First-principles data

crystal & space group & system & method & remark & formation energy [eV] \\
\hline
tetragonal ordered Ba$_{0.5}$Ca$_{0.5}$TiO$_3$ & P4mm & neutral Ti vacancy (5-fold site), 30-atom supercell, elemental reference states & r2SCAN+rVV10 & doubtful: it includes the strain energy of another functional's geometry & 15.0 \\
rock-salt indium monotelluride & - & neutral antisite In on the Te sublattice, supercell of 32 atoms, under indium-rich conditions & PBEsol & - & 0.1 \\
trigonal ordered Sn$_{0.125}$Ge$_{0.625}$Si$_{0.25}$ & P3m1 & neutral Ge vacancy (next to 3 Si and 1 Sn), 32-atom supercell, elemental reference states & SCAN & - & 1.6 \\
rhombohedral ScInO$_3$ & R-3 & neutral antisite In on the Sc sublattice, 40-atom supercell, elemental reference states & AM05 & doubtful: it includes the strain energy of another functional's geometry & 4.9 \\